HSE06+BSE predicts that RbBTiO4 (F-43m) has a binding energy of the lowest direct exciton of 1.726 eV, an energy of the lowest bright exciton of 4.377 eV and a refractive index at 589 nm with excitons of 1.848.
HSE06 hybrid DFT gives SnSi₃ (tin silicide) (Cm) (lattice fixed to that of GeSi₃) a calculated band gap of 0.58 eV.
r2SCAN meta-GGA gives the Ti-Ir-Ag compound Ti₄IrAg (P4/mmm) (under 8 GPa) a change in volume of -4.801 %.
DFT-LDA predicts that Mg₂SO (Cmmm) has a static dielectric constant of 6.7.
r2SCAN meta-GGA predicts that PbCd₃Se₂Te₂ (Amm2) has an electron effective mass of 0.37 electron masses.
r2SCAN meta-GGA predicts that the Hf-Cr-Mn compound Hf₂CrMn₃ (R-3m) (uniaxial strain ε = +0.75% along [1-100]) (remark: doubtful) has a mean transverse strain of -0.083 %.
MS0 predicts that AgMn₂GaTe₄ (silver manganese gallium telluride) (I-42m) (lattice fixed to that of AgMn₂InTe₄) has a largest spin moment on one atom of 4.380 μB.
DFT (PBEsol) gives the Ti-Rh-Pd compound TiRh₂Pd (P4/mmm) a formation energy of -0.62 eV per atom.